compound, system, functional, remark, result
SiH2I adsorbed on Si-terminated NbSi2(10-12) precovered with 5.2 I per nm², 1.53 nm² cell, optB88-vdW//rev-vdW-DF2, the same calculation in rev-vdW-DF2 missed its lab check on clean surfaces; the surface itself rearranges; an adsorbed state may be short-lived, "ΔEf (vs. SiH4(g), HI(g), H2(g)) -1.49 eV"
clean AlN(000-1)-2×2 with Al adatoms, "reaction AlCl3(g) → AlCl2* + Cl* (dissociative adsorption; AlCl2 goes to the N rest atom and Cl to the Al adatom) at an adatom and the nearest rest atom (bare Al and bare N), 1.00 nm² cell", transition-state theory on r²SCAN+rVV10, this method missed its lab check on barriers, log10(k/s⁻¹) from the adsorbed state at 1100 °C 11.3; log10(k/s⁻¹) from the adsorbed state at 1350 °C 11.6; log10(k/s⁻¹) from the adsorbed state at 1600 °C 11.8